- Nb adatom at a close-packed Ta(110) step: transition-state theory on PBEsol (remark: the same calculation in r2SCAN+rVV10 missed its lab check on barriers) rate per path of descending the step by a hop (25 °C) 1.1e-21 s⁻¹, rate per path of descending the step by a hop (100 °C) 6.1e-15 s⁻¹, rate per path of descending the step by a hop (250 °C) 3e-07 s⁻¹, rate per path of descending the step by a hop (400 °C) 0.0054 s⁻¹